At the RPBE//rev-vdW-DF2 level, the reaction Cu(CH3N(CH2)CH2CH(CH3)O)(dmap)* → Cu(dmap)* + CH3N(CH2)CH2CH(CH3)O* on Al/Cu-terminated θ-CuAl2(101) (dmap: 1-dimethylamino-2-propoxide) (remark: the surface itself rearranges; no saddle was found on the path) shows a top of the proposed energy profile, referenced to the adsorbed reactant of 0.03 eV. According to r2SCAN+rVV10//rev-vdW-DF2, the dissociation of adsorbed SiH$_2$I$_2$ into adsorbed SiH$_2$I and adsorbed I on the Si-terminated (111) surface of CoSi$_2$ precovered with 4.0 cyclopentadienyl (Cp) per nm² (cell cross-section 1.49 nm^2) (remark: the same calculation in rev-vdW-DF2 missed its lab check on clean surfaces' barriers; the layer has a lower arrangement that the search missed; a lower path may have been missed; no saddle, and the path may rise further) has a top of the proposed energy profile, referenced to the adsorbed reactant of 1.35 eV and a maximum energy along the proposed reaction path, relative to the gas-phase reactant of 0.77 eV. At the rev-vdW-DF2 level, the reaction CH3CCH2* → CH3CCH* + H* on Si/Ti-terminated Ti5Si3(0001) (remark: this method missed its lab check; the program warned about an electronic state; no saddle, as the path falls straight to the products) shows a top of the proposed energy profile, referenced to the adsorbed reactant of 0.09 eV.